compound  theory  remark  energy relative to the free gas (chemisorbed) [eV]
one CO molecule on freestanding N-doped porous graphene (pore of one missing six-atom ring, 6 substitutional N atoms at the rim)  RPBE-D3(0) on r2SCAN+rVV10 geometries  r2SCAN+rVV10 missed its lab check on the few such cases measured; one such state, which may not be the lowest  0.482